Computed values

When Y impurity in CoSi2 [Fm-3m] (chemical potentials bounded by the elemental phases or spontaneous vacancy formation, competing compounds not considered) is calculated with RPBE on r2SCAN geometries (remark: the same calculation in r2SCAN missed its lab check; this route is in doubt), the activation energy for Co-vacancy-mediated diffusion at equilibrium under Co-rich conditions, referenced to the most stable site is 5.42 eV and the activation energy for Co-vacancy-mediated diffusion at equilibrium under Si-rich conditions, referenced to the most stable site is 2.33 eV.